First-principles data

DFT-PBEsol gives ordered AlP0.8As0.2 in I-4m2, #119 (uniaxially strained by -1.2% along [100]) an average volume per atom of 21 A^3/atom.
DFT-PBEsol gives ordered Mg0.4Zn0.6S0.2Se0.8 in R3m, #160 (biaxial ε∥ = +1.6%, (10-10) plane) a lowest ω_opt(Γ) (< 0 if imaginary) of 34.32 1/cm.
DFT-PBEsol gives Ru3GeSi2 in P4/mmm, #123 a room-temperature resistivity of 5 micro-ohm cm.
PET-MAD-S 1.6 (machine-learned potential) predicts that InAl3AsBi3 in Amm2, #38 (remark: without LO-TO splitting) has an ω_max(Γ) of 321 1/cm.
MACE-MPA-0 (machine-learned potential) gives MgCa2S3 in Cc, #9 an average volume per atom of 28 A^3/atom.
DFT-PBEsol predicts that AgAcOTe in P4/nmm, #129 has a Debye temperature derived from elastic moduli of 221.4 K.
DFT-PBEsol predicts that MgAuCuSn in F-43m (on the lattice of MgNiCuSn) has a lowest ω_opt(Γ) (< 0 if imaginary) of 117.6 1/cm.
AK13 gives TlK2AsCl6 in R3, #146 a reciprocal of the direction-averaged inverse hole effective mass of 0.546 m_0.